Simulation summary

Calculations on Sr6S5 (C2/m) with LDA (remark: doubtful: it includes the strain energy of another functional's geometry) yield a heat of formation of -2.05 eV atom⁻¹.
Calculations on Zr2Si (I4/mcm) with LDA (VWN) yield a D(E) averaged from about 0.2 eV below to about 0.2 eV above EF of 0.518 states/eV per atom.
Calculations on Zr6N (P-31m) with PET-MAD-S 1.6 (machine-learned potential) yield a minimum optical phonon frequency ω_min at the Γ point (imaginary modes negative) of 109.0 cm-1.
Calculations on Zn4SrS5 (C2/m) with PBEsol (remark: doubtful) yield a relative permittivity εr (electronic contribution, averaged over directions) of 8.806 and a n_avg (long-wavelength limit, mean over directions) of 2.967.